Calculated properties

[r2SCAN+rVV10] Mg2SCl2 (space group P-3m1): shear modulus μ = 20 GPa, E = 50 GPa
[r2SCAN+U] Cu8CoAl15O32 (space group #12): net magnetization = 0.00 Bohr magnetons per atom
[r²SCAN] PtGaSe (space group Pca21): volumetric mass density = 10.09 g cm⁻³, energy above the convex hull of competing phases = 169 meV/atom, cohesive energy (E_coh) = 4.15 eV per atom, electronic DOS g(E_F) = 0.63 per eV per atom
[r²SCAN] WRu4Ga3 (space group #166): volumetric mass density = 11.95 g cm⁻³, energy above the convex hull of competing phases = -69 meV/atom, cohesive energy (E_coh) = 5.55 eV per atom, electronic DOS g(E_F) = 0.31 per eV per atom
[an optimally tuned hybrid with spin-orbit coupling] smithsonite (ZnCO3) (space group R-3c): calculated E_gap = 7.30 eV
[r²SCAN] MgTa2O6 (110) (space group #136): surface energy σ = 1.07 J/m^2
[r2SCAN+rVV10] double perovskite Cs2NaScCl6 (space group Fm-3m): average volume per atom = 28.2 Å^3/atom
[HSE06] Nd5BiTe4 (space group #71) (remark: 4f levels left out): calculated E_gap = 0.00 eV